{"compound": "Bi2 Ca2 Ra2 S1", "space_group": "I4/mmm", "method": "r²SCAN shifted to the HSE06 gap + spin-orbit coupling", "n_∞": 3.23, "high-frequency dielectric constant ε_∞": 10.4, "RI at 589 nm": 3.84, "long-wavelength refractive-index anisotropy": 0.249, "double refraction for 589 nm light": 0.530, "lowest photon energy with direct absorption coefficient α_dir ≥ 1 μm⁻¹ [eV]": 0.57}